First-principles data

| crystal | symmetry | case | functional | adsorption energy of COOH by r2SCAN [eV] | adsorption energy of HCOO by r2SCAN [eV] | adsorption energy of COOH less that of HCOO by r2SCAN [eV] |
|---|---|---|---|---|---|---|
| (001) N₉Ni₂₆Zn₈ surface | Amm2 | - | r2SCAN meta-GGA | -0.94 | -0.93 | -0.01 |
| (111) InNiSn surface | F4̄3m | slab: large | r2SCAN meta-GGA | -1.03 | -1.56 | 0.53 |
| (010) Cu₂FeS₃ surface | Pnma | slab: large | r2SCAN meta-GGA | -0.62 | -0.20 | -0.42 |
| (103) Ag₂As₂Ba surface | I4/mmm | - | r2SCAN meta-GGA | -1.05 | -1.89 | 0.84 |
| (110) NiSSe surface | Imma | slab: large | r2SCAN meta-GGA | -0.57 | -0.52 | -0.05 |